First-principles data

With r2SCAN, we obtain for 3C-SiC (F-43m) with Tl on 6.25% of the C sites (3.0×10²¹ cm⁻³) (periodic array of neutral dopants, at the undoped r2SCAN lattice, site symmetry -43m) (remark: not checked against measurements) an average Tl nearest-neighbor distance of 2.307 Å, an off-centre displacement of thallium of 0.00 Å and an avg. NN bond length of the replaced host atom (undoped) of 1.887 Å. Calculations on InP (F-43m) with 6.25% of the In atoms replaced by Tl (1.2×10²¹ cm⁻³) (periodic array of neutral dopants, at the undoped r2SCAN+rVV10 lattice, site symmetry -43m) with r2SCAN (remark: not checked against measurements) yield an average Tl nearest-neighbor distance of 2.593 Å, an off-centre displacement of thallium of 0.00 Å and an avg. NN bond length of the replaced host atom (undoped) of 2.549 Å.